Compound & Space group & System & Theory & Remark & Smallest-magnitude principal value of the ¹⁷⁷Hf hyperfine tensor [MHz] & Intermediate-magnitude principal value of the ¹⁷⁷Hf hyperfine tensor [MHz] & Hafnium-177 hyperfine interaction tensor eigenvalue farthest from zero [MHz] \\
\hline
monoclinic HfO$_{2}$ & P2$_{1}$/c & Ag-for-Hf substitution, charge +2, spin 1/2, about C1 symmetry, nucleus: Hf with 7 O at 2.02 to 2.24 Å, 2.15 Å from the atom with the most spin & HSE06 hybrid DFT & the isotropic part lacks core polarization & -17.5 & -18.7 & -19.8 \\
HfSiO4 & I41/amd & N on O's site next to N on O's site, charge -1, spin 1/2, about C1 symmetry, nucleus: Hf with 7 O at 2.10 to 2.34 Å and 1 N at 2.19 Å, 4.74 Å from the atom with the most spin & HSE06 hybrid DFT & this charge is never the stable one; the isotropic part lacks core polarization & 15.0 & 15.2 & 20.9 \\
HfZrO4 & Pc & C on O's site next to Y on Hf's site, polar orthorhombic phase, Hf and Zr in alternate (001) planes, charge 0, spin 1/2, on the O site with 2 Hf and 2 Zr at a mean 2.19 Å, about C1 symmetry, nucleus: Hf with 6 O at 2.07 to 2.24 Å and 1 C at 2.41 Å, 2.41 Å from the atom with the most spin & HSE06 hybrid DFT & this charge is never the stable one; the isotropic part lacks core polarization & 60.5 & 61.8 & 80.7 \\